| crystal | symmetry | system | theory | remark | ²⁹Si a_iso [MHz] | ²⁹Si dipolar hyperfine coupling T (A∥ = a_iso + 2T) [MHz] |
|---|---|---|---|---|---|---|
| diamond cubic Si | Fd-3m | B_i, charge 0, spin 1/2, about Cs symmetry, nucleus: Si with 1 B at 1.98 Å and 3 Si at 2.36 to 2.52 Å, part of the defect, 1.98 Å from the atom with the most spin | DD-PBE0 on HSE06 geometries | this charge is never the stable one; the isotropic part lacks core polarization | -26.4 | -10.2 |